First-principles data

A Mo_{Cr}[0] center in CrMo7 [R-3m] (32-atom supercell) was studied in GGA-PBEsol, where its average DOS within approximately ±0.4 eV of the Fermi level equals 0.718 states/eV per atom.

Within optB88-vdW, Fe substituting for Ru in BaNiRuGe2 [I-4m2] (1 in 5) is found to have an average DOS within approximately ±0.4 eV of the Fermi level of 0.442 states/eV per atom.

Pb substituting for Al (next to 1 Al and 11 Cu) in Cu8Al3 [C2/m] (11.1% Pb) was studied in r2SCAN+SOC, where its average DOS within approximately ±0.4 eV of the Fermi level equals 0.253 states/eV per atom.

A Na_{Ti} center in Ti2CaO4 [Cmcm] (doped with 25% sodium) was studied in DFT-LDA, where its average DOS within approximately ±0.4 eV of the Fermi level equals 0.103 states/eV per atom.

Ni6Cu4Sn3Bi [Cm] was studied in GGA-PBEsol, where its average DOS within approximately ±0.4 eV of the Fermi level equals 0.554 states/eV per atom.

Within BEEF-vdW, Pb substituting for Hf in 1T-HfTe2 [P-3m1] (1 in 9) is found to have an average DOS within approximately ±0.4 eV of the Fermi level of 0.338 states/eV per atom.

A Hf_{Ta} center (site 2 of 4) in TiWTa4C6 [P3m1] (1 of 16 replaced) was studied in r2SCAN meta-GGA, where its average DOS within approximately ±0.4 eV of the Fermi level equals 0.299 states/eV per atom.

CaAuZn3 [C2/c] was studied in r2SCAN meta-GGA, where its average DOS within approximately ±0.4 eV of the Fermi level equals 0.421 states/eV per atom.

Within DFT-LDA, Cl substituting for O in Ca6Mg2O [Fm-3m] (1 in 4) is found to have an average DOS within approximately ±0.4 eV of the Fermi level of 0.842 states/eV per atom.

A Ba_{Sr} center in ordered Sr0.5Ca0.5ZnSn [P3m1] (1 of 4 replaced) was studied in vdW-DF2, where its average DOS within approximately ±0.4 eV of the Fermi level equals 0.199 states/eV per atom.

A Fe_{Si} center in CsCl-type CoSi [Pm-3m] (1 of 16 replaced) was studied in HSE06 hybrid DFT, where its average DOS within approximately ±0.4 eV of the Fermi level equals 0.091 states/eV per atom, its spin polarisation near the Fermi level equals 64.60 %, its total spin moment m_s of the cell equals 19.59 μB and its largest on-site spin moment equals 3.327 μB.

Within r2SCAN meta-GGA, Os substituting for Co in Ca2CoNiN2 [Pmmm] (1 in 4) (remark: doubtful: the cells may be in different spin or electronic states, so their differences needn't come from the stated change) is found to have an average DOS within approximately ±0.4 eV of the Fermi level of 0.385 states/eV per atom.

MgRuNiGa [Pmmm] was studied in r2SCAN meta-GGA, where its average DOS within approximately ±0.4 eV of the Fermi level equals 0.535 states/eV per atom.

Within HISS, a Va_{Ca}[0] center in NiMnCaP2 [I-4m2] (25-atom supercell) is found to have an average DOS within approximately ±0.4 eV of the Fermi level of 0.222 states/eV per atom.

Within GGA-PBEsol, a Fe_{Pd} center (next to 8 Pd and 4 Ta) in Pd6TaTe [P4/mmm] (1 of 24 replaced) is found to have an average DOS within approximately ±0.4 eV of the Fermi level of 0.582 states/eV per atom, a spin polarisation near the Fermi level of -13.75 %, a total spin moment m_s of the cell of 2.277 μB and a largest on-site spin moment of 2.325 μB.

A neutral As vacancy in SrRhAs [P63/mmc] (24-atom cell) was studied in HSE06 hybrid DFT, where its average DOS within approximately ±0.4 eV of the Fermi level equals 0.594 states/eV per atom.

Within r2SCAN meta-GGA, Hf8CN4 [R-3m] is found to have an average DOS within approximately ±0.4 eV of the Fermi level of 0.419 states/eV per atom.

Within optB88-vdW, a Se_{P} center in Co2LaSiP [I4mm] (1 of 5 replaced) is found to have an average DOS within approximately ±0.4 eV of the Fermi level of 0.697 states/eV per atom, a spin polarisation near the Fermi level of 10.80 %, a total spin moment m_s of the cell of 6.014 μB and a largest on-site spin moment of 0.644 μB.

Within r2SCAN meta-GGA, In2Rh3Hf [Cmmm] is found to have an average DOS within approximately ±0.4 eV of the Fermi level of 0.452 states/eV per atom.

Within GGA-PBEsol, a Va_{As}[0] center in Au5MgAs [P4/mmm] (28-atom supercell) (remark: doubtful) is found to have an average DOS within approximately ±0.4 eV of the Fermi level of 0.328 states/eV per atom.

Within DFT-LDA, a Pd_{Ir}[0] center (4-fold site) in Ga4PdIr3Y2 [P-4m2] (30-atom supercell) is found to have an average DOS within approximately ±0.4 eV of the Fermi level of 0.582 states/eV per atom.

Mg8Pt4Pd2ZnIn [P2/m] was studied in AM05, where its average DOS within approximately ±0.4 eV of the Fermi level equals 0.314 states/eV per atom.

Within GGA-PBEsol, a Va_{Ta}[0] center (next to 8 Ta) in WTa3 [P4/mmm] (32-atom supercell) is found to have an average DOS within approximately ±0.4 eV of the Fermi level of 1.019 states/eV per atom.

Mo6VTa [P4/mmm] was studied in optB88-vdW, where its average DOS within approximately ±0.4 eV of the Fermi level equals 0.556 states/eV per atom.